Crystal & System & Method & Remark & Decadic logarithm of the kinetic constant for passing over the barrier, k in s⁻¹, at 100 °C & Decadic logarithm of the kinetic constant for passing over the barrier, k in s⁻¹, at 200 °C & Decadic logarithm of the kinetic constant for passing over the barrier, k in s⁻¹, at 300 °C & Decadic logarithm of the kinetic constant for passing over the barrier, k in s⁻¹, at 400 °C \\
\hline
Si(100)-(2×1) with one OH and one H per dimer, all OH on the same side of the dimer row & reaction O-H* + O-AlCl2* → (O)2AlCl* + HCl (later ligand exchange; following O-H* + AlCl3 → O-AlCl2* + HCl; the grafted Al is bonded to one O and one OH of the surface), 1.18 nm² surface cell & transition-state theory on RPBE//r²SCAN+rVV10 & r2SCAN+rVV10 missed its lab check on barriers; the products lie above the transition state & 0.8 & 3.3 & 5.0 & 6.2 \\